[r²SCAN+rVV10] clean (0001) surface of ruthenium, surface Ru atom (bonded to 9 Ru, and to Mg of the adsorbate; 0.1 Å below the adsorbate-free surface's top heavy atom; one of 2 alike) beside intact adsorbed MgCp2, at a coverage of 0.99/nm² (remark: partly dissociated, with a bond stretched by over 18%): shortest bond length Ru-Ru = 2.53 Å, longest bond length Ru-Ru = 2.82 Å, bond length Ru-Mg (to the adsorbate) = 2.59 Å